DFT results

Q: What does DFT-PBEsol give for a neutral vanadium vacancy in tetragonal trisodium vanadate (Na3VO4) (I-42m, #121) (32-atom simulation cell)?
A: The average outward displacement of the defect's nearest neighbors is -0.464 Å and the maximum host-atom displacement Δr_max is 1.405 Å.

Task: estimate the DFT-PBEsol result for a neutral C vacancy (site 3 of 5) in trigonal MoSi4C5 (P3m1, #156) (40-atom simulation cell).
Answer: average outward displacement of the defect's nearest neighbors 0.056 Å and maximum host-atom displacement Δr_max 0.078 Å

Task: estimate the DFT (r2SCAN) result for a neutral Al vacancy in monoclinic YSc2AlN4 (P2/m, #10) (32-atom simulation cell).
Answer: average outward displacement of the defect's nearest neighbors 0.235 Å and maximum host-atom displacement Δr_max 0.259 Å

Task: estimate the rVV10 result for a neutral W-on-Mo antisite (site 2 of 3) in WMo3S4Te4 (P3m1) (36-atom cell).
Answer: average outward displacement of the defect's nearest neighbors -0.010 Å and maximum host-atom displacement Δr_max 0.014 Å

Task: estimate the DFT-PBEsol result for a neutral Ta-on-Se antisite in TaInSe2 (P3m1) (36-atom cell).
Answer: average outward displacement of the defect's nearest neighbors -0.022 Å and maximum host-atom displacement Δr_max 0.209 Å

Task: estimate the DFT (r2SCAN) result for a neutral Si vacancy (next to 3 C) in rhombohedral Si3C (R-3m, #166) (32-atom simulation cell) (remark: doubtful: a label or description may not fit the structure that was computed).
Answer: average outward displacement of the defect's nearest neighbors 0.261 Å

Q: What does DFT (r2SCAN) give for a neutral Ni antisite on the Pt site in tetragonal Hf2PtNiGe2 (P-4m2, #115) (24-atom simulation cell)?
A: The average outward displacement of the defect's nearest neighbors is -0.071 Å and the maximum host-atom displacement Δr_max is 0.076 Å.

Q: What does DFT-PBEsol give for a neutral Mo vacancy in hexagonal La2TiMoN4 (P-6m2, #187) (32-atom simulation cell)?
A: The average outward displacement of the defect's nearest neighbors is 0.165 Å and the maximum host-atom displacement Δr_max is 0.176 Å.

Task: estimate the DFT-PBEsol result for a neutral As vacancy in trigonal Ga2AlN2As (P3m1, #156) (24-atom simulation cell).
Answer: average outward displacement of the defect's nearest neighbors -0.337 Å and maximum host-atom displacement Δr_max 0.403 Å

Q: What does DFT-PBEsol give for a neutral Zn vacancy (site 1 of 3) in orthorhombic ordered Mg0.375Zn0.625Te (Pmm2, #25) (32-atom simulation cell)?
A: The average outward displacement of the defect's nearest neighbors is -0.196 Å and the maximum host-atom displacement Δr_max is 0.301 Å.

Task: estimate the DFT (r2SCAN) result for a neutral C vacancy (site 1 of 8) in monoclinic ordered Sn0.125Si0.875C (Cm, #8) (32-atom simulation cell) (remark: doubtful: the cell, or its vacuum, may be too small for this result).
Answer: average outward displacement of the defect's nearest neighbors 0.172 Å and maximum host-atom displacement Δr_max 0.360 Å

Task: estimate the DFT-PBE result for a neutral N vacancy (site 6 of 8) in SnGeSi4N8 (Pm) (28-atom cell).
Answer: average outward displacement of the defect's nearest neighbors -0.070 Å and maximum host-atom displacement Δr_max 0.172 Å